reaction Ru(cyclo[C(C(CH3)2)CHCHC(CH3)CHCH])(chd)* → Ru(chd)* + cyclo[C(C(CH3)2)CHCHC(CH3)CHCH]* on Ru(10-11), chd: 1,3-cyclohexadiene | rev-vdW-DF2 (remark: this method puts whole depositions too far uphill; an adsorbate's ring lies on the surface, and has nearly left its metal) | reaction energy E_rxn, non-interacting separate adsorbates -0.41 eV